{"formula": "diamond-cubic Ge", "sg": "Fd-3m", "case": "interstitial Zn, neutral, 1e20 defects/cm³", "xc": "PBEsol (partly with r2SCAN force constants) + T-matrix and Boltzmann transport", "remark": "the same calculation in r2SCAN missed its lab check; from a small supercell, whose images affect the defect strongly; the host's gap nearly or wholly closes in this functional; sensitive to a small gap between the defect's levels", "LTC at 300 K with the defect modelled as massless and altering only the interatomic force constants [W/m·K]": 35.6}
{"formula": "4H-SiC", "case": "Hf_{C}, 4H, C(h) site, q = +2, Hf off-site in an interstitial-vacancy-like geometry, no phonon-carrier scattering, n_def = 1e20 cm⁻³", "xc": "r2SCAN + T-matrix and Boltzmann transport", "remark": "this method missed its lab check on dopants that give free carriers; the defect's scattering is probably a little low", "lattice thermal conductivity perpendicular to the c axis at 300 K [W/m·K]": 96.2, "lattice thermal conductivity along the c axis at 300 K [W/m·K]": 89.9}
{"formula": "corundum (Al2O3)", "case": "As_{O}, charge state +5, off-site As (interstitial–vacancy-like), free-carrier scattering neglected, defect concentration 1×10²⁰ cm⁻³", "xc": "PBEsol (partly with r2SCAN force constants) + T-matrix and Boltzmann transport", "remark": "the same calculation in r2SCAN missed its lab check on dopants that give free carriers; the defect's scattering is probably a little low; rough, as an atom is too loosely held to be harmonic", "lattice thermal conductivity perpendicular to the c axis at 300 K [W/m·K]": 19.3, "lattice thermal conductivity along the c axis at 300 K [W/m·K]": 18.2}
{"formula": "ZnInGaO4", "sg": "R3m", "case": "vanadium at the Ga position, orientationally averaged, ordered configuration, +2 charge state, without scattering by free carriers", "xc": "PBEsol (partly with r2SCAN force constants) + T-matrix and Boltzmann transport", "remark": "the same calculation in r2SCAN missed its lab check on dopants that give free carriers; the defect's scattering is probably a little low; the real, disordered material conducts heat much less well", "κph (T = 300 K, n_def = 1 × 10¹⁷ cm⁻³) [W/m·K]": 23.2, "κph (T = 300 K, n_def = 1 × 10¹⁸ cm⁻³) [W/m·K]": 23.2, "kL (300 K, defect conc. 1e19 cm⁻³) [W/m·K]": 23.0, "lattice heat conductivity for 1 × 10²⁰ defects per cubic centimetre at 300 K [W/m·K]": 21.2, "lattice thermal conductivity (LTC) with 1 × 10^21 defects/cm^3 at T = 300 K [W/m·K]": 14.6}